Computed values

[PBEsol] Al substituting for Cu at the coincidence interface of Al-terminated θ-CuAl2(001) with Ta-terminated WC-type TaN(0001), Γ = 1/1.08 nm⁻² (antisite atoms), 3:15 surface-cell registry, azimuthal rotation 15°, TaN strained 0.1% and -3.7% (remark: not checked against measurements; an idealized interface, with no sites tried inside the TaN): segregation energy at the most stable site, relative to a substitutional site in bulk CuAl₂ (negative = favorable segregation) = -0.52 eV
[RPBE] Ag substituting for Cu at the (211) twin boundary in θ-CuAl2, one solute atom per 0.74 nm² (remark: not checked against measurements): segregation energy at the most stable site, relative to a substitutional site in bulk CuAl₂ (negative = favorable segregation) = -0.14 eV